First-principles data

Within r2SCAN+U, LuNiO$_{3}$ (lutetium nickelate) (Imma) is found to have a lutetium 5d density of states at the Fermi energy per eV per lutetium atom of 0.010, a lutetium 4f density of states at the Fermi energy per eV per lutetium atom of 0.003, a nickel 3d density of states at the Fermi energy per eV per nickel atom of 0.16 and an oxygen 2p density of states at the Fermi energy per eV per oxygen atom of 0.11.
Within r2SCAN meta-GGA, LaZr2Ga2 (I4/mmm) is found to have a lanthanum 5d density of states at the Fermi energy per eV per lanthanum atom of 0.62, a lanthanum 4f density of states at the Fermi energy per eV per lanthanum atom of 0.078, a zirconium 4d density of states at the Fermi energy per eV per zirconium atom of 1.03, a gallium 4s density of states at the Fermi energy per eV per gallium atom of 0.013 and a gallium 4p density of states at the Fermi energy per eV per gallium atom of 0.38.
H1 Sb1 Zr1 (P-6m2) was studied in r2SCAN meta-GGA, where its zirconium 4d density of states at the Fermi energy per eV per zirconium atom equals 0.009, its antimony 5s density of states at the Fermi energy per eV per antimony atom equals 0.00, its antimony 5p density of states at the Fermi energy per eV per antimony atom equals 0.00 and its hydrogen 1s density of states at the Fermi energy per eV per hydrogen atom equals 0.00.
As1 Te4 V1 (C2/m) was studied in r2SCAN+rVV10, where its vanadium 3d density of states at the Fermi energy per eV per vanadium atom equals 0.36, its arsenic 4s density of states at the Fermi energy per eV per arsenic atom equals 0.059, its arsenic 4p density of states at the Fermi energy per eV per arsenic atom equals 0.049, its tellurium 5s density of states at the Fermi energy per eV per tellurium atom equals 0.006 and its tellurium 5p density of states at the Fermi energy per eV per tellurium atom equals 0.33.
Within r2SCAN meta-GGA, Zr2Mo4In3C3 (C2/c) is found to have a zirconium 4d density of states at the Fermi energy per eV per zirconium atom of 0.44, a molybdenum 4d density of states at the Fermi energy per eV per molybdenum atom of 0.98, an indium 5s density of states at the Fermi energy per eV per indium atom of 0.034, an indium 5p density of states at the Fermi energy per eV per indium atom of 0.17 and a carbon 2p density of states at the Fermi energy per eV per carbon atom of 0.11.
Ga7 Ni3 (Im-3m) was studied in r2SCAN meta-GGA, where its nickel 3d density of states at the Fermi energy per eV per nickel atom equals 0.20, its gallium 4s density of states at the Fermi energy per eV per gallium atom equals 0.046 and its gallium 4p density of states at the Fermi energy per eV per gallium atom equals 0.15.
Y2Ag2Sn3 (Cmcm) was studied in r2SCAN meta-GGA, where its yttrium 4d density of states at the Fermi energy per eV per yttrium atom equals 0.47, its silver 4d density of states at the Fermi energy per eV per silver atom equals 0.040, its tin 5s density of states at the Fermi energy per eV per tin atom equals 0.019 and its tin 5p density of states at the Fermi energy per eV per tin atom equals 0.21.
Au1 Br3 H3 S1 (Pc) was studied in r2SCAN+rVV10, where its gold 5d density of states at the Fermi energy per eV per gold atom equals 0.16, its hydrogen 1s density of states at the Fermi energy per eV per hydrogen atom equals 0.00, its sulfur 3p density of states at the Fermi energy per eV per sulfur atom equals 0.001 and its bromine 4p density of states at the Fermi energy per eV per bromine atom equals 0.10.
F12 Fr4 Hg3 Na1 (Im-3m) was studied in r2SCAN meta-GGA, where its mercury 5d density of states at the Fermi energy per eV per mercury atom equals 0.61 and its fluorine 2p density of states at the Fermi energy per eV per fluorine atom equals 0.30.
Co1 Pt2 Sc3 (Cmmm) was studied in r2SCAN meta-GGA, where its scandium 3d density of states at the Fermi energy per eV per scandium atom equals 0.39, its cobalt 3d density of states at the Fermi energy per eV per cobalt atom equals 0.14 and its platinum 5d density of states at the Fermi energy per eV per platinum atom equals 0.16.
Cu1 Rh1 Te4 (P2/m) was studied in r2SCAN+rVV10, where its copper 3d density of states at the Fermi energy per eV per copper atom equals 0.14, its rhodium 4d density of states at the Fermi energy per eV per rhodium atom equals 0.29, its tellurium 5s density of states at the Fermi energy per eV per tellurium atom equals 0.018 and its tellurium 5p density of states at the Fermi energy per eV per tellurium atom equals 0.35.
Within r2SCAN meta-GGA, Ga1 In5 Mg6 (Cmmm) is found to have an indium 5s density of states at the Fermi energy per eV per indium atom of 0.093, an indium 5p density of states at the Fermi energy per eV per indium atom of 0.44, a gallium 4s density of states at the Fermi energy per eV per gallium atom of 0.089 and a gallium 4p density of states at the Fermi energy per eV per gallium atom of 0.47.
Within r2SCAN meta-GGA, In3 Pd12 Ta1 (P4/mmm) is found to have a tantalum 5d density of states at the Fermi energy per eV per tantalum atom of 0.26, a palladium 4d density of states at the Fermi energy per eV per palladium atom of 0.29, an indium 5s density of states at the Fermi energy per eV per indium atom of 0.12 and an indium 5p density of states at the Fermi energy per eV per indium atom of 0.15.
Ca1 Os1 Si1 (P4/nmm) was studied in r2SCAN meta-GGA, where its calcium 3d density of states at the Fermi energy per eV per calcium atom equals 0.17, its osmium 5d density of states at the Fermi energy per eV per osmium atom equals 0.60 and its silicon 3p density of states at the Fermi energy per eV per silicon atom equals 0.22.
Within r2SCAN meta-GGA, Ba4 O12 Pa3 Sr1 (Im-3m) is found to have a barium 5d density of states at the Fermi energy per eV per barium atom of 0.14, a strontium 4d density of states at the Fermi energy per eV per strontium atom of 0.003, a protactinium 6d density of states at the Fermi energy per eV per protactinium atom of 0.004, a protactinium 5f density of states at the Fermi energy per eV per protactinium atom of 4.17 and an oxygen 2p density of states at the Fermi energy per eV per oxygen atom of 0.003.
Bi3 Pd7 (C2/m) was studied in r2SCAN meta-GGA, where its palladium 4d density of states at the Fermi energy per eV per palladium atom equals 0.35, its bismuth 6s density of states at the Fermi energy per eV per bismuth atom equals 0.072 and its bismuth 6p density of states at the Fermi energy per eV per bismuth atom equals 0.51.
V1 Zn3 (P4/mmm) was studied in r2SCAN meta-GGA, where its vanadium 3d density of states at the Fermi energy per eV per vanadium atom equals 1.06 and its zinc 3d density of states at the Fermi energy per eV per zinc atom equals 0.011.
Within r2SCAN meta-GGA, C3 Cr1 La2 W1 (Cm) is found to have a lanthanum 5d density of states at the Fermi energy per eV per lanthanum atom of 0.45, a lanthanum 4f density of states at the Fermi energy per eV per lanthanum atom of 0.090, a tungsten 5d density of states at the Fermi energy per eV per tungsten atom of 0.70, a chromium 3d density of states at the Fermi energy per eV per chromium atom of 0.78 and a carbon 2p density of states at the Fermi energy per eV per carbon atom of 0.13.
Ba2GaAsP (Pmmn) was studied in r2SCAN+rVV10, where its barium 5d density of states at the Fermi energy per eV per barium atom equals 0.36, its gallium 4s density of states at the Fermi energy per eV per gallium atom equals 0.069, its gallium 4p density of states at the Fermi energy per eV per gallium atom equals 0.59, its arsenic 4s density of states at the Fermi energy per eV per arsenic atom equals 0.002, its arsenic 4p density of states at the Fermi energy per eV per arsenic atom equals 0.14 and its phosphorus 3p density of states at the Fermi energy per eV per phosphorus atom equals 0.16.
Within r2SCAN meta-GGA, SrIrPdGa2 (P4/nmm) is found to have a strontium 4d density of states at the Fermi energy per eV per strontium atom of 0.35, an iridium 5d density of states at the Fermi energy per eV per iridium atom of 0.31, a palladium 4d density of states at the Fermi energy per eV per palladium atom of 0.21, a gallium 4s density of states at the Fermi energy per eV per gallium atom of 0.062 and a gallium 4p density of states at the Fermi energy per eV per gallium atom of 0.45.
Within r2SCAN meta-GGA, Ag3 Cu1 Hf2 (P4mm) is found to have a hafnium 5d density of states at the Fermi energy per eV per hafnium atom of 0.65, a copper 3d density of states at the Fermi energy per eV per copper atom of 0.060 and a silver 4d density of states at the Fermi energy per eV per silver atom of 0.037.
B2 Mn2 Rh5 Si1 (P4/mbm) was studied in r2SCAN meta-GGA, where its manganese 3d density of states at the Fermi energy per eV per manganese atom equals 0.071, its rhodium 4d density of states at the Fermi energy per eV per rhodium atom equals 0.27, its silicon 3p density of states at the Fermi energy per eV per silicon atom equals 0.069 and its boron 2p density of states at the Fermi energy per eV per boron atom equals 0.065.
Sr2ScAu3Sn4 (P-4m2) was studied in r2SCAN meta-GGA, where its strontium 4d density of states at the Fermi energy per eV per strontium atom equals 0.18, its scandium 3d density of states at the Fermi energy per eV per scandium atom equals 0.73, its gold 5d density of states at the Fermi energy per eV per gold atom equals 0.11, its tin 5s density of states at the Fermi energy per eV per tin atom equals 0.050 and its tin 5p density of states at the Fermi energy per eV per tin atom equals 0.39.
Au1 Te2 Zr1 (Amm2) was studied in r2SCAN+rVV10, where its gold 5d density of states at the Fermi energy per eV per gold atom equals 0.12, its zirconium 4d density of states at the Fermi energy per eV per zirconium atom equals 0.63, its tellurium 5s density of states at the Fermi energy per eV per tellurium atom equals 0.011 and its tellurium 5p density of states at the Fermi energy per eV per tellurium atom equals 0.17.
Within r2SCAN meta-GGA, Au1 C2 Ga1 Zr4 (P-6m2) is found to have a zirconium 4d density of states at the Fermi energy per eV per zirconium atom of 0.84, a gold 5d density of states at the Fermi energy per eV per gold atom of 0.11, a gallium 4s density of states at the Fermi energy per eV per gallium atom of 0.023, a gallium 4p density of states at the Fermi energy per eV per gallium atom of 0.29 and a carbon 2p density of states at the Fermi energy per eV per carbon atom of 0.13.
Ca1 Ir3 Sn2 (P6/mmm) was studied in r2SCAN meta-GGA, where its calcium 3d density of states at the Fermi energy per eV per calcium atom equals 0.13, its iridium 5d density of states at the Fermi energy per eV per iridium atom equals 0.58, its tin 5s density of states at the Fermi energy per eV per tin atom equals 0.043 and its tin 5p density of states at the Fermi energy per eV per tin atom equals 0.27.
Ag2 La3 Zn2 (Immm) was studied in r2SCAN meta-GGA, where its lanthanum 5d density of states at the Fermi energy per eV per lanthanum atom equals 1.21, its lanthanum 4f density of states at the Fermi energy per eV per lanthanum atom equals 0.13, its silver 4d density of states at the Fermi energy per eV per silver atom equals 0.054 and its zinc 3d density of states at the Fermi energy per eV per zinc atom equals 0.010.
Within r2SCAN+rVV10, Ag1 Te3 (I4/mmm) is found to have a silver 4d density of states at the Fermi energy per eV per silver atom of 0.11, a tellurium 5s density of states at the Fermi energy per eV per tellurium atom of 0.017 and a tellurium 5p density of states at the Fermi energy per eV per tellurium atom of 0.46.
Within r2SCAN meta-GGA, La2Pd3AgGa4 (P-4m2) is found to have a lanthanum 5d density of states at the Fermi energy per eV per lanthanum atom of 0.99, a lanthanum 4f density of states at the Fermi energy per eV per lanthanum atom of 0.094, a palladium 4d density of states at the Fermi energy per eV per palladium atom of 0.24, a silver 4d density of states at the Fermi energy per eV per silver atom of 0.090, a gallium 4s density of states at the Fermi energy per eV per gallium atom of 0.048 and a gallium 4p density of states at the Fermi energy per eV per gallium atom of 0.69.
ScZrIn2 (Cmmm) was studied in r2SCAN meta-GGA, where its scandium 3d density of states at the Fermi energy per eV per scandium atom equals 0.61, its zirconium 4d density of states at the Fermi energy per eV per zirconium atom equals 0.90, its indium 5s density of states at the Fermi energy per eV per indium atom equals 0.023 and its indium 5p density of states at the Fermi energy per eV per indium atom equals 0.17.
Within r2SCAN meta-GGA, In1 Mo1 Pd6 (P4/mmm) is found to have a molybdenum 4d density of states at the Fermi energy per eV per molybdenum atom of 1.56, a palladium 4d density of states at the Fermi energy per eV per palladium atom of 0.23, an indium 5s density of states at the Fermi energy per eV per indium atom of 0.027 and an indium 5p density of states at the Fermi energy per eV per indium atom of 0.30.
Within r2SCAN meta-GGA, ZrTi2Pd4Sb4 (Pm) is found to have a zirconium 4d density of states at the Fermi energy per eV per zirconium atom of 0.36, a titanium 3d density of states at the Fermi energy per eV per titanium atom of 0.56, a palladium 4d density of states at the Fermi energy per eV per palladium atom of 0.11, an antimony 5s density of states at the Fermi energy per eV per antimony atom of 0.008 and an antimony 5p density of states at the Fermi energy per eV per antimony atom of 0.13.